Within Boltzmann equation in r2SCAN, with Mg's mass set to 89, CuMgInTe3 [Cc] (temperature: 300, grain: 20, mass of: Mg, mass: 89.0) is found to have a Tr(κph)/3 at T = 300 K from the phonon Boltzmann equation at the r2SCAN level, with one atomic species assigned a different mass of 5.05 W/m·K, a phonon thermal conductivity κph in the highest-κ direction at 300 K, from the Boltzmann equation with r2SCAN and a modified mass for one element of 5.32 W/m·K, a r2SCAN BTE phonon thermal conductivity κph in the direction of poorest heat conduction at 300 K, with one element assigned a different mass of 4.69 W/m·K, a ratio of maximum to minimum directional lattice thermal conductivity at 300 K from the Boltzmann transport equation with r2SCAN and an altered atomic mass for one element of 1.13, an orientationally averaged lattice thermal conductivity κl at 300 K with monoisotopic elements and mass substitution on one species (Peierls–Boltzmann equation, r2SCAN) of 5.11 W/m·K and a r²SCAN BTE mode-averaged phonon linewidth normalized by frequency at 300 K with mass substitution on one element of 1.49 %.
Within Boltzmann equation in r2SCAN, with Nb's mass set to 7, lithium niobite (NbLiO2) (temperature: 300, mass of: Nb, mass: 7.0) is found to have a Tr(κph)/3 at T = 300 K from the phonon Boltzmann equation at the r2SCAN level, with one atomic species assigned a different mass of 18.56 W/m·K, a phonon thermal conductivity κph in the highest-κ direction at 300 K, from the Boltzmann equation with r2SCAN and a modified mass for one element of 24.32 W/m·K, a r2SCAN BTE phonon thermal conductivity κph in the direction of poorest heat conduction at 300 K, with one element assigned a different mass of 7.04 W/m·K, a ratio of maximum to minimum directional lattice thermal conductivity at 300 K from the Boltzmann transport equation with r2SCAN and an altered atomic mass for one element of 3.46, an orientationally averaged lattice thermal conductivity κl at 300 K with monoisotopic elements and mass substitution on one species (Peierls–Boltzmann equation, r2SCAN) of 19.64 W/m·K and a r²SCAN BTE mode-averaged phonon linewidth normalized by frequency at 300 K with mass substitution on one element of 1.48 %.
rhombohedral GaZnAsS [R3m, No. 160] (temperature: 300, mass of: S, mass: 74.9) was studied in Boltzmann equation in r2SCAN, with S's mass set to 74.9, where its Tr(κph)/3 at T = 300 K from the phonon Boltzmann equation at the r2SCAN level, with one atomic species assigned a different mass equals 16.68 W/m·K, its phonon thermal conductivity κph in the highest-κ direction at 300 K, from the Boltzmann equation with r2SCAN and a modified mass for one element equals 16.91 W/m·K, its r2SCAN BTE phonon thermal conductivity κph in the direction of poorest heat conduction at 300 K, with one element assigned a different mass equals 16.22 W/m·K, its ratio of maximum to minimum directional lattice thermal conductivity at 300 K from the Boltzmann transport equation with r2SCAN and an altered atomic mass for one element equals 1.04, its orientationally averaged lattice thermal conductivity κl at 300 K with monoisotopic elements and mass substitution on one species (Peierls–Boltzmann equation, r2SCAN) equals 17.11 W/m·K and its r²SCAN BTE mode-averaged phonon linewidth normalized by frequency at 300 K with mass substitution on one element equals 0.91 %.
monoclinic ScMnBi2O6 [C2/c, No. 15] (temperature: 300, mass of: Bi, mass: 45.0) was studied in Boltzmann equation in r2SCAN, with Bi's mass set to 45 (remark: without scattering by spins), where its Tr(κph)/3 at T = 300 K from the phonon Boltzmann equation at the r2SCAN level, with one atomic species assigned a different mass equals 3.07 W/m·K, its phonon thermal conductivity κph in the highest-κ direction at 300 K, from the Boltzmann equation with r2SCAN and a modified mass for one element equals 3.46 W/m·K, its r2SCAN BTE phonon thermal conductivity κph in the direction of poorest heat conduction at 300 K, with one element assigned a different mass equals 2.53 W/m·K, its ratio of maximum to minimum directional lattice thermal conductivity at 300 K from the Boltzmann transport equation with r2SCAN and an altered atomic mass for one element equals 1.37, its orientationally averaged lattice thermal conductivity κl at 300 K with monoisotopic elements and mass substitution on one species (Peierls–Boltzmann equation, r2SCAN) equals 3.07 W/m·K and its lattice thermal conductivity along the a axis at 300 K from the Boltzmann transport equation in r2SCAN with the atomic mass of one element changed equals 3.27 W/m·K.
hexagonal CuLu3GeSe7 [P6_3, No. 173] (temperature: 300, mass of: Lu, mass: 88.9) was studied in Boltzmann equation in r2SCAN+rVV10, with Lu's mass set to 88.9, where its Tr(κph)/3 at T = 300 K from the phonon Boltzmann equation at the r2SCAN level, with one atomic species assigned a different mass equals 1.11 W/m·K, its phonon thermal conductivity κph in the highest-κ direction at 300 K, from the Boltzmann equation with r2SCAN and a modified mass for one element equals 1.17 W/m·K, its r2SCAN BTE phonon thermal conductivity κph in the direction of poorest heat conduction at 300 K, with one element assigned a different mass equals 1.09 W/m·K, its ratio of maximum to minimum directional lattice thermal conductivity at 300 K from the Boltzmann transport equation with r2SCAN and an altered atomic mass for one element equals 1.08, its orientationally averaged lattice thermal conductivity κl at 300 K with monoisotopic elements and mass substitution on one species (Peierls–Boltzmann equation, r2SCAN) equals 1.13 W/m·K and its r²SCAN BTE mode-averaged phonon linewidth normalized by frequency at 300 K with mass substitution on one element equals 2.50 %.
Within Boltzmann equation in r2SCAN, with Ga's mass set to 27, Y4Ga4O11 [P1] (temperature: 300, grain: 20, mass of: Ga, mass: 27.0) is found to have a Tr(κph)/3 at T = 300 K from the phonon Boltzmann equation at the r2SCAN level, with one atomic species assigned a different mass of 3.37 W/m·K, a phonon thermal conductivity κph in the highest-κ direction at 300 K, from the Boltzmann equation with r2SCAN and a modified mass for one element of 3.75 W/m·K, a r2SCAN BTE phonon thermal conductivity κph in the direction of poorest heat conduction at 300 K, with one element assigned a different mass of 3.09 W/m·K, a ratio of maximum to minimum directional lattice thermal conductivity at 300 K from the Boltzmann transport equation with r2SCAN and an altered atomic mass for one element of 1.21, an orientationally averaged lattice thermal conductivity κl at 300 K with monoisotopic elements and mass substitution on one species (Peierls–Boltzmann equation, r2SCAN) of 3.37 W/m·K and a r²SCAN BTE mode-averaged phonon linewidth normalized by frequency at 300 K with mass substitution on one element of 3.24 %.
Within Boltzmann equation in r2SCAN, with O's mass set to 64, orthorhombic In2Ba2O5 [Ima2, No. 46] (temperature: 300, mass of: O, mass: 64.0) is found to have a Tr(κph)/3 at T = 300 K from the phonon Boltzmann equation at the r2SCAN level, with one atomic species assigned a different mass of 2.06 W/m·K, a phonon thermal conductivity κph in the highest-κ direction at 300 K, from the Boltzmann equation with r2SCAN and a modified mass for one element of 2.14 W/m·K, a r2SCAN BTE phonon thermal conductivity κph in the direction of poorest heat conduction at 300 K, with one element assigned a different mass of 1.94 W/m·K, a ratio of maximum to minimum directional lattice thermal conductivity at 300 K from the Boltzmann transport equation with r2SCAN and an altered atomic mass for one element of 1.10, an orientationally averaged lattice thermal conductivity κl at 300 K with monoisotopic elements and mass substitution on one species (Peierls–Boltzmann equation, r2SCAN) of 2.06 W/m·K and a r²SCAN BTE mode-averaged phonon linewidth normalized by frequency at 300 K with mass substitution on one element of 2.51 %.
tetragonal CdLiCsTe2 [I-4m2, No. 119] (temperature: 300, mass of: Cs, mass: 39.1) was studied in Boltzmann equation in r2SCAN+rVV10, with Cs's mass set to 39.1, where its Tr(κph)/3 at T = 300 K from the phonon Boltzmann equation at the r2SCAN level, with one atomic species assigned a different mass equals 1.42 W/m·K, its phonon thermal conductivity κph in the highest-κ direction at 300 K, from the Boltzmann equation with r2SCAN and a modified mass for one element equals 1.72 W/m·K, its r2SCAN BTE phonon thermal conductivity κph in the direction of poorest heat conduction at 300 K, with one element assigned a different mass equals 0.80 W/m·K, its ratio of maximum to minimum directional lattice thermal conductivity at 300 K from the Boltzmann transport equation with r2SCAN and an altered atomic mass for one element equals 2.15, its orientationally averaged lattice thermal conductivity κl at 300 K with monoisotopic elements and mass substitution on one species (Peierls–Boltzmann equation, r2SCAN) equals 1.44 W/m·K and its r²SCAN BTE mode-averaged phonon linewidth normalized by frequency at 300 K with mass substitution on one element equals 2.60 %.
monoclinic Ta3InO9 [P2_1/m, No. 11] (temperature: 300, mass of: In, mass: 45.0) was studied in Boltzmann equation in r2SCAN, with In's mass set to 45, where its Tr(κph)/3 at T = 300 K from the phonon Boltzmann equation at the r2SCAN level, with one atomic species assigned a different mass equals 3.16 W/m·K, its phonon thermal conductivity κph in the highest-κ direction at 300 K, from the Boltzmann equation with r2SCAN and a modified mass for one element equals 4.72 W/m·K, its r2SCAN BTE phonon thermal conductivity κph in the direction of poorest heat conduction at 300 K, with one element assigned a different mass equals 2.07 W/m·K, its ratio of maximum to minimum directional lattice thermal conductivity at 300 K from the Boltzmann transport equation with r2SCAN and an altered atomic mass for one element equals 2.28, its orientationally averaged lattice thermal conductivity κl at 300 K with monoisotopic elements and mass substitution on one species (Peierls–Boltzmann equation, r2SCAN) equals 3.16 W/m·K and its r²SCAN BTE mode-averaged phonon linewidth normalized by frequency at 300 K with mass substitution on one element equals 3.91 %.
Within Boltzmann equation in r2SCAN, with Hf's mass set to 91.2, orthorhombic Hf2Cd3O7 [Cmc2_1, No. 36] (temperature: 300, mass of: Hf, mass: 91.2) is found to have a Tr(κph)/3 at T = 300 K from the phonon Boltzmann equation at the r2SCAN level, with one atomic species assigned a different mass of 2.64 W/m·K, a phonon thermal conductivity κph in the highest-κ direction at 300 K, from the Boltzmann equation with r2SCAN and a modified mass for one element of 2.75 W/m·K, a r2SCAN BTE phonon thermal conductivity κph in the direction of poorest heat conduction at 300 K, with one element assigned a different mass of 2.42 W/m·K, a ratio of maximum to minimum directional lattice thermal conductivity at 300 K from the Boltzmann transport equation with r2SCAN and an altered atomic mass for one element of 1.13, an orientationally averaged lattice thermal conductivity κl at 300 K with monoisotopic elements and mass substitution on one species (Peierls–Boltzmann equation, r2SCAN) of 2.65 W/m·K and a r²SCAN BTE mode-averaged phonon linewidth normalized by frequency at 300 K with mass substitution on one element of 3.15 %.
Cu2HgSnSeS3 [Cm] (temperature: 300, mass of: Hg, mass: 112.4) was studied in Boltzmann equation in r2SCAN, with Hg's mass set to 112.4 (remark: without scattering by electrons), where its Tr(κph)/3 at T = 300 K from the phonon Boltzmann equation at the r2SCAN level, with one atomic species assigned a different mass equals 2.53 W/m·K, its phonon thermal conductivity κph in the highest-κ direction at 300 K, from the Boltzmann equation with r2SCAN and a modified mass for one element equals 2.79 W/m·K, its r2SCAN BTE phonon thermal conductivity κph in the direction of poorest heat conduction at 300 K, with one element assigned a different mass equals 2.08 W/m·K, its ratio of maximum to minimum directional lattice thermal conductivity at 300 K from the Boltzmann transport equation with r2SCAN and an altered atomic mass for one element equals 1.34, its orientationally averaged lattice thermal conductivity κl at 300 K with monoisotopic elements and mass substitution on one species (Peierls–Boltzmann equation, r2SCAN) equals 2.55 W/m·K and its lattice thermal conductivity along the a axis at 300 K from the Boltzmann transport equation in r2SCAN with the atomic mass of one element changed equals 2.73 W/m·K.
Within Boltzmann equation in r2SCAN, with As's mass set to 31, MgBeSi2As4 [I-4] (temperature: 300, grain: 20, mass of: As, mass: 31.0) is found to have a Tr(κph)/3 at T = 300 K from the phonon Boltzmann equation at the r2SCAN level, with one atomic species assigned a different mass of 29.73 W/m·K, a phonon thermal conductivity κph in the highest-κ direction at 300 K, from the Boltzmann equation with r2SCAN and a modified mass for one element of 30.28 W/m·K, a r2SCAN BTE phonon thermal conductivity κph in the direction of poorest heat conduction at 300 K, with one element assigned a different mass of 29.45 W/m·K, a ratio of maximum to minimum directional lattice thermal conductivity at 300 K from the Boltzmann transport equation with r2SCAN and an altered atomic mass for one element of 1.03, an orientationally averaged lattice thermal conductivity κl at 300 K with monoisotopic elements and mass substitution on one species (Peierls–Boltzmann equation, r2SCAN) of 30.46 W/m·K and a r²SCAN BTE mode-averaged phonon linewidth normalized by frequency at 300 K with mass substitution on one element of 0.47 %.